formula, space group, system, theory, remark, result, experiment
InGa4P5, "I-4, #82", -, GW (G₀W₀@PBE), -, calculated minimum direct band gap 2.345 eV, -
Zn2GaSc3O8, "Cm, #8", -, PBE, -, mean radius of the first coordination shell around the scandium site 2.129 Å, -
Ti2CuAl, "P4/mmm, #123", -0.5% biaxial strain in the (001) plane, PBE, -, density of electronic states g(E) within roughly 0.2 eV on either side of the Fermi level 1.005 states/eV per atom, -
AgInPt3O8, R3m, -, PBE0@PBE, -, calculated minimum direct band gap 3.186 eV, -
ZrSi2O6, "C222, #21", +1% uniaxial strain along [100], optB88-vdW, doubtful, harmonic average of the effective mass of holes over crystal directions 2.401 mₑ, -
Al3As2P, "P3m1, #156", -, LDA, -, formation energy from the elements -0.51 eV per atom, -
cesium silver bismuth bromide, "P4/mmm, #123", -, PET-OMat-S (machine-learned potential), -, formation energy from the elements -1.22 eV per atom, -
wurtzite SiGe, "P63mc, #186", -1.2% biaxial strain in the (11-20) plane, PBE0, "doubtful: the step to a band edge, which was taken from another method's bands, may not hold here", calculated E_gap 1.39 eV, "Si0.5Ge0.5 (alloy, amorphous): optical gap = 1.45 eV (film, hydrogenated a-Si,Ge:H, about 50 at.% Ge, glow discharge, Tauc plot)"
ZrTiN2, R-3m, -, r2SCAN, -, density of electronic states g(E) within roughly 0.2 eV on either side of the Fermi level 0.390 states/eV per atom, -
Ag2Cu3InSn2, "Pm, #6", +2% uniaxial strain along [010], PBE, -, "density of electronic states g(E) within roughly 0.2 eV on either side of the Fermi level 0.321 states/eV per atom; total energy per atom referenced to zero strain 1.144 meV per atom; σ (uniaxial, tension positive) 1.048 GPa", -
W2S3Se, "Pmn21, #31", -, r2SCAN+D3(BJ), -, formation energy from the elements -0.89 eV per atom, -
HgZn2SeTe2, "P3m1, #156", -, PET-OMat-S (machine-learned potential), -, wavenumber of the lowest-lying optical phonon at the Brillouin zone centre (negative if imaginary) 12.60 cm^-1, -